When the C_i-V_Os complex in OsSi (Pm-3m) is calculated with PBEsol + defect scattering theory (remark: not checked against measurements; spin-orbit coupling would change it), the residual resistivity per atomic percent in the dilute limit is 18.6 μΩ cm per at.%. When an added Lu atom in Al3Lu (Pm-3m) (occupying an Al site after displacing its Al atom) is calculated with LAK + defect scattering theory (remark: not checked against measurements; less reliable, as a host atom has left its site; another form may be the real one), the residual resistivity per atomic percent in the dilute limit is 28.6 μΩ cm per at.%.